Simulation summary

According to rev-vdW-DF2, Sn5Ge3O8 in Cm (at 1 GPa) has a longest distance from O to its first shell of neighbours of 2.440 Å and a change in volume of -2.872 %.
According to DFT-PBE, silicon dioxide in C2/c, monoclinic (-0.75% isotropic strain within the (001) plane) has a longest distance from O to its first shell of neighbours of 1.637 Å and a strain normal to the (001) plane of -0.078 %.